First-principles data

diamond cubic Si in Fd-3m, interstitial Fe next to interstitial H, net spin 2 μB at charge +1 and 3 μB at charge 0, in a metastable form at charge +1
functional: r2SCAN meta-GGA
remark: the spin is unsure; such values missed their lab check
spectral width of the emission at T = 0 K (e⁻ capture, initial q = +1): 0.10 eV